Computed values

[HSE06] BeZn4S4Te [R3m]: lattice constant a = 3.862 angstrom, unit cell dimension c = 47.59 angstrom, mass per unit volume = 4.267 g/cm3, average nearest-neighbor distance = 2.306 angstrom, minimum first-shell coordination distance d_min of Be = 2.080 angstrom, d_max from Be to its first coordination shell = 2.306 angstrom
[LDA] V₄W₂ZrHfGe₄ [I4mm, tetragonal]: formation energy from the elements = -0.38 eV/atom
[GAM] BiTlLi₂O₄ [I4̄2m, tetragonal] (remark: doubtful: it relaxed to a cell whose proportions differ from the given one's by over 8%): harmonic mean of the directional hole effective masses = 1.830 m_0, GH = 14.37 GPa, polycrystalline Young's modulus (Hill) = 39.02 GPa, C11 = 118.2 GPa, C12 = 49.84 GPa
[SevenNet-l3i5 (machine-learned potential)] ZnBa₂O₂Cl₂ [C2/m, monoclinic]: lowest zone-center optical phonon frequency (negative if imaginary) = 58.73 1/cm
[r²SCAN+D3(BJ)] Pt₂SnS₂Se₄ [C2, monoclinic]: lattice constant a = 6.353 angstrom, unit-cell edge length b = 11.04 angstrom, unit cell dimension c = 5.889 angstrom, mass per unit volume = 7.153 g/cm3, average nearest-neighbor distance = 2.466 angstrom, β (conventional cell) = 92.81 °
[r²SCAN] AgYBaSSe₂ [Cmcm, orthorhombic] (remark: without LO-TO splitting): highest optical phonon frequency at Γ = 250 1/cm
[r²SCAN] Cu₅Fe₄ [I4/mmm, tetragonal]: lowest zone-center optical phonon frequency (negative if imaginary) = 118.1 1/cm
[GGA-PBEsol] Bi₄Pd₄Zr₃ [I4̄2m, tetragonal] (remark: doubtful): total (electronic + ionic) dielectric constant = 25.6
[AM05] TiYN₂ [C2/m, monoclinic]: density of states within about 0.4 eV of the Fermi energy = 0.337 states/eV per atom
[SevenNet-l3i5 (machine-learned potential)] BaNb2O6 [C2/m], -1.6% uniaxial strain along [001]: lowest zone-center optical phonon frequency (negative if imaginary) = 77.26 1/cm
[r²SCAN+rVV10] Sn₇C [P4̄3m, cubic]: density of states within about 0.2 eV of the Fermi energy = 0.279 states/eV per atom
[GGA-PBEsol] MgZn2Se3 [I-4m2], -1% biaxial strain in the (001) plane: total energy per atom referenced to zero strain = 1.070 meV per atom, mean in-plane normal stress in the tension-positive convention = -0.680 GPa
[r²SCAN] Ni₂SrB₂N [I4/mmm, tetragonal]: mass per unit volume = 5.938 g/cm3, average nearest-neighbor distance = 1.853 angstrom, lattice constant a = 3.621 angstrom, average of the 4 shortest interatomic distances from the Ni site = 2.139 angstrom
[LDA] HfCu2 [P6/mmm], +2.25% biaxial strain in the (0001) plane: density of states within about 0.2 eV of the Fermi energy = 0.546 states/eV per atom, mean carrier speed at the Fermi energy = 4.740 10⁵ m/s, mean in-plane normal stress in the tension-positive convention = 5.907 GPa
[HSE06] Al₂LaSi₂ [P3̄m1, trigonal], +3% equibiaxial strain in (0001), other strain components zero: density of states within about 0.2 eV of the Fermi energy = 0.320 states/eV per atom, total energy per atom referenced to zero strain = 20.03 meV per atom, mean in-plane normal stress in the tension-positive convention = 4.567 GPa
[LDA] WTa₅ [P3̄m1, trigonal]: density of states within about 0.2 eV of the Fermi energy = 1.149 states/eV per atom